Q: What does an optimally tuned hybrid (PBE-based, with a spin-orbit correction) give for tetragonal Zn₅Al₂S₈ (I-4m2, no. 119)?
A: The calculated direct–fundamental bandgap difference (optimally tuned hybrid functional) is 0.00 eV.

Task: estimate the an optimally tuned hybrid (PBE-based, with a spin-orbit correction) result for CuCd2AlS4 (I-4).
Answer: calculated direct–fundamental bandgap difference (optimally tuned hybrid functional) 0.00 eV